First-principles data

* cubic InN, biaxially strained by -1.6% in the (001) plane: GGA-PBEsol frequency of the lowest Γ-point optical mode (negative values denote imaginary frequencies) 457.7 1/cm
* SnSiO4 [P2], +2.4% biaxial strain in the (100) plane, other dimensions held: vdW-DF-cx harmonic mean of the directional hole effective masses 3.734 mₑ